DFT results

Ag in place of one W atom 4.6 Å below the W(100) surface
functional: r2SCAN+rVV10 on rescaled rev-vdW-DF2 geometries
remark: the same calculation in rev-vdW-DF2 missed its lab check on pure metals
formation energy of substitutional Ag on the W site (referenced to the elemental solids): 2.76 eV

one iodine atom incorporated in MnP-type RhSi at the silicon lattice site 1.4 Å below the (011) surface terminated by silicon, axes chosen so that b < a < c
functional: RPBE on rescaled rev-vdW-DF2 geometries
remark: the same calculation in rev-vdW-DF2 missed its lab check on pure metals; metastable, as the impurity lies over 1 eV lower away from the site
I_Si defect formation energy with chemical potentials fixed by gas-phase HI minus ½ H2 for I and the elemental solid for Si: 3.39 eV

TiSi2(111) (Strukturbericht C54, Si termination) with Ni on one top-plane Si site, a < b < c setting
functional: r2SCAN+rVV10 on rescaled rev-vdW-DF2 geometries
remark: the same calculation in rev-vdW-DF2 missed its lab check on pure metals; the clean surface is partly reconstructed
substitutional formation energy referenced to ferromagnetic solid Ni and to solid Si: 0.99 eV
segregation energy relative to the equivalent site 4.4 Å below the surface (negative if this site is favored): 0.28 eV

W in place of one Mo atom 1.7 Å below the Si-terminated hexagonal MoSi2(10-11) surface
functional: r2SCAN+rVV10 on rescaled rev-vdW-DF2 geometries
remark: the same calculation in rev-vdW-DF2 missed its lab check on pure metals
formation energy of substitutional W on the Mo site (referenced to the elemental solids): 0.52 eV
segregation energy relative to the equivalent site 4.6 Å below the surface (negative if this site is favored): 0.00 eV

C_Si in CsCl-type RuSi(110) (Ru/Si termination, site depth 4.2 Å), C displaced from the lattice site after relaxation
functional: r2SCAN+rVV10 on rescaled rev-vdW-DF2 geometries
remark: the same calculation in rev-vdW-DF2 missed its lab check on pure metals
substitution energy E_subst with CH4 gas minus 2 H2 as the C source and solid Si as the Si sink: 4.35 eV

C_Al in Al3Ti(110) (Al termination, depth 5.4 Å), C displaced from the lattice site after relaxation
functional: RPBE on rescaled rev-vdW-DF2 geometries
remark: the same calculation in rev-vdW-DF2 missed its lab check on pure metals
substitution energy E_subst with CH4 gas minus 2 H2 as the C source and solid Al as the Al sink: 3.75 eV

Cl substituting for one Cu atom at a depth of 3.7 Å in Cu(110)
functional: r2SCAN+rVV10 on rescaled rev-vdW-DF2 geometries
remark: the same calculation in rev-vdW-DF2 missed its lab check on pure metals
Cl_Cu defect formation energy with chemical potentials fixed by gas-phase HCl minus ½ H2 for Cl and the elemental solid for Cu: 2.43 eV

W in place of one Ir atom 2.2 Å below the Ir(111) surface
functional: RPBE on rescaled rev-vdW-DF2 geometries
remark: the same calculation in rev-vdW-DF2 missed its lab check on pure metals
formation energy of substitutional W on the Ir site (referenced to the elemental solids): -1.74 eV
segregation energy relative to the equivalent site 4.4 Å below the surface (negative if this site is favored): -0.49 eV

Mo substituting for one Ti atom at a depth of 4.5 Å in Ti(0001)
functional: BEEF-vdW on rescaled rev-vdW-DF2 geometries
remark: the same calculation in rev-vdW-DF2 missed its lab check on pure metals; magnetic, but relaxed without spin; run without spin, though it may be magnetic
formation energy of substitutional Mo on the Ti site (referenced to the elemental solids): 0.45 eV

substitutional Pt at a lattice site 4.0 Å below the stepped Mo(321) surface
functional: r2SCAN+rVV10 on rescaled rev-vdW-DF2 geometries
remark: the same calculation in rev-vdW-DF2 missed its lab check on pure metals
formation energy of substitutional Pt on the Mo site (referenced to the elemental solids): 0.30 eV

one boron atom incorporated on the nickel sublattice of NiSi at 3.3 Å below the Ni/Si-terminated (010) face, axes chosen so that b < a < c
functional: rev-vdW-DF2
remark: this method missed its lab check on pure metals; metastable, as the impurity lies lower away from the site
formation energy of substitutional B on the Ni site relative to BH3(g) − 3/2 H2(g) and ferromagnetic Ni(s): 1.67 eV
segregation energy relative to the equivalent site 5.0 Å below the surface (negative if this site is favored): -0.11 eV

Al-terminated θ-CuAl2(001) with one Cu atom 3.5 Å below the surface replaced by Ni
functional: rev-vdW-DF2
remark: this method missed its lab check on pure metals
substitutional formation energy referenced to ferromagnetic solid Ni and to solid Cu: -1.01 eV

one Ni atom filling a single Ta vacancy 4.2 Å beneath the Si-terminated (10-12) facet of TaSi2
functional: BEEF-vdW on rescaled rev-vdW-DF2 geometries
remark: the same calculation in rev-vdW-DF2 missed its lab check on pure metals
substitutional formation energy referenced to ferromagnetic solid Ni and to solid Ta: 2.36 eV

substitutional zinc on an tantalum site in a-Ta4N5, averaged over sites
functional: RPBE on r2SCAN geometries
remark: not checked against measurements; a learned potential made the glass
substitutional energy with respect to bulk zinc and bulk tantalum: 1.81 eV

As_Si in NiSi2(111) (Si termination, depth 1.4 Å)
functional: rev-vdW-DF2
remark: this method missed its lab check on pure metals
substitution energy of As for Si (As referenced to gas-phase AsH3 minus 3/2 H2, Si to solid Si): 0.17 eV
segregation energy relative to the equivalent site 4.6 Å below the surface (negative if this site is favored): 0.17 eV

Ni substituting for one Ru atom at a depth of 2.1 Å in Ru(0001)
functional: rev-vdW-DF2
remark: this method missed its lab check on pure metals
substitutional formation energy referenced to ferromagnetic solid Ni and to solid Ru: 0.47 eV
segregation energy relative to the equivalent site 4.2 Å below the surface (negative if this site is favored): 0.14 eV